formula	space group	case	method	remark	result	experiment
Ge₂S₃Se	-	two-dimensional structure	HSE06@PBE	doubtful: the step to a band edge, which was taken from another method's bands, may not hold here	VBM depth below vacuum 6.24 eV	-
tetragonal Mn₃Ba₂As₂O₂	I4̄m2	uniaxial strain ∥ [110]: -3%, transverse dimensions constant	DFT (PBE)	doubtful	spin polarisation near the Fermi level -42.56 %	-
monoclinic MoSnS₄	P2/m	-	r²SCAN+rVV10	-	density ρ 4.545 g cm⁻³; mean nearest-neighbour distance 2.443 Å; lattice constant a 5.622 Å; lattice constant b 3.457 Å; cell parameter along the c axis 6.448 Å; β angle of the conventional unit cell 91.74 degrees	-
monoclinic SnIn₆	C2/m	-	MACE-MPA-0 (machine-learned potential)	doubtful: it relaxed to a cell whose proportions differ from the given one's by over 8%	enthalpy of formation 0.00 eV per atom	-
orthorhombic HgCd₄Se₅	Imm2	-	DFT (PBEsol)	-	bulk modulus B 52 GPa	-
orthorhombic Sn₂Si₃Ge₅	Imm2	(001)-plane biaxial strain: +1%	DFT (PBE)	-	volume per atom 25.1 Å³/atom	-
orthorhombic Sn₈AuSb	C222	(100) plane strained biaxially by +4.5%, remaining dimensions unchanged	r²SCAN+rVV10	doubtful	density of states within about 0.2 eV of the Fermi energy 0.502 states/eV per atom	-
trigonal Hf₂N₂Se	P3̄m1	-	r2SCAN meta-GGA	-	volume per atom 14.9 Å³/atom	-
HfO2	-	sheet	HSE06 hybrid DFT	-	electron affinity χ 2.57 eV	-
hexagonal niobium phosphide	P6₃/mmc	NiAs-type input structure	RPBE	-	enthalpy of formation -0.95 eV per atom	-
orthorhombic Al₂SiO₅	Cmcm	-	optB88-vdW	doubtful: it includes the strain energy of another functional's geometry	enthalpy of formation -3.07 eV per atom	Al2SiO5 (sillimanite, Pnma): formation enthalpy = -3.3526 eV/atom (298 K)
trigonal GaInP₂	P3m1	P3m1 atomic arrangement with 25% mixed pairs	HSE06@PBE	-	calculated band gap 1.51 eV	GaInP2 (phase not stated): band gap = 1.83 eV (p-type)
monoclinic potassium chromium trifluoride	-	(001)-plane biaxial strain: -1.6%	DFT (PBE)	-	magnetic moment 0.80 μB per atom	-
cubic SiC₇	P4̄3m	-	GFN1-xTB (tight binding)	-	bulk modulus B 393 GPa	-
mitrofanovite Pt3Te4	R-3m	+1.6% biaxial strain in the (0001) plane	LAK	-	density of states within about 0.2 eV of the Fermi energy 0.313 states/eV per atom	-
Ta6PdNi6Ga16	Fm-3m	-	DFT (PBE)	-	volume per atom 14.7 Å³/atom	-